Calculations on FrTl2F7 (space group Cmmm) with r²SCAN yield a formation energy of -2.2 eV per atom.
With r²SCAN, we obtain for SrAu2Si2 (space group P4/nmm, tetragonal) a formation energy of -0.5 eV per atom.
Calculations on YbP5 (space group P21/m, monoclinic) with r²SCAN yield a formation energy of -0.5 eV per atom.
Calculations on Sr2La4Mg2RuO12 (space group I4/mmm, tetragonal) with r²SCAN yield a formation energy of -3.1 eV per atom.
With r²SCAN, we obtain for V3Ir4Zn (space group P4/mmm, tetragonal) a formation energy of -0.5 eV per atom.
Calculations on Ac2Mn2O3Se2 (space group I4/mmm, tetragonal) with r²SCAN yield a formation energy of -2.5 eV per atom.
With r²SCAN, we obtain for Ti3MnCo4 (space group R-3m, rhombohedral) a formation energy of -0.4 eV per atom.
Calculations on SrTbAl3O7 (space group Cmm2, orthorhombic) with r²SCAN yield a formation energy of -3.4 eV per atom.
With r²SCAN, we obtain for NiIrCuGe (space group F-43m, cubic) a formation energy of -0.1 eV per atom.
With r²SCAN, we obtain for Fe3Sn2S2 (space group R-3m, rhombohedral) a formation energy of -0.2 eV per atom.
Calculations on KSrCrO4 (space group Pnma) with r2SCAN+U yield a formation energy of -2.5 eV per atom.
With r²SCAN, we obtain for Hf8Co2Pt (space group C2/m, monoclinic) a formation energy of -0.3 eV per atom.
With r²SCAN, we obtain for La3Au4Zn2 (space group Amm2, orthorhombic) a formation energy of -0.8 eV per atom.
Calculations on C13H14OS (space group P-1, triclinic) with r2SCAN+rVV10 yield a formation energy of -0.1 eV per atom.
With r2SCAN+U+rVV10, we obtain for Cr(NH3)2F3 (space group C2/m, monoclinic) a formation energy of -1.3 eV per atom.
Calculations on Nb13In2 (space group P-1, triclinic) with r²SCAN yield a formation energy of 0.0 eV per atom.
With r²SCAN, we obtain for Au8InSb4 (space group P-1, triclinic) a formation energy of 0.0 eV per atom.
Calculations on CsPuBS4 (space group P-1, triclinic) with r²SCAN yield a formation energy of -1.4 eV per atom.
Calculations on Y2MgRh4P3 (space group P-4m2, tetragonal) with r²SCAN yield a formation energy of -1.1 eV per atom.
With r²SCAN, we obtain for Pd5Se (space group C2/m, monoclinic) a formation energy of -0.1 eV per atom.
With r²SCAN, we obtain for Ba2Bi2Si4O13 (space group C2/c, monoclinic) a formation energy of -2.8 eV per atom.
Calculations on rubidium ruthenate(VI) (space group Pnma, orthorhombic) with r²SCAN yield a formation energy of -1.5 eV per atom.
With r2SCAN+U, we obtain for Fe2O(BO3) (space group Pmc21, orthorhombic) a formation energy of -2.0 eV per atom.
Calculations on CaGa3CmO7 (space group P21, monoclinic) with r²SCAN yield a formation energy of -2.6 eV per atom.